## a-Ga-Zn-O (cation ratio Ga:Zn = 1:5), Zn atom (bonded to 3 O; 3.62 Å from the defect) at an O vacancy (charge +2; the missing O was bonded to 4 Zn; nearest metals Zn at 1.6 Å, Zn at 1.9 Å, Zn at 2.2 Å, Zn at 2.5 Å and Zn at 3.1 Å)
r2SCAN meta-GGA results
remark: such values missed their lab check; a learned potential made the glass; includes a lasting rearrangement of the glass
⁶⁷Zn quadrupole coupling constant (C_Q): 54.2 MHz
EFG asymmetry parameter η: 0.14

## a-In-Zn-O (cation ratio In:Zn = 1:2), Zn atom (bonded to 4 O at 1.94 to 2.07 Å), defect-free, melt-quenched sample 7
r2SCAN meta-GGA results
remark: such values missed their lab check; a learned potential made the glass
⁶⁷Zn quadrupole coupling constant (C_Q): 12.5 MHz
EFG asymmetry parameter η: 0.70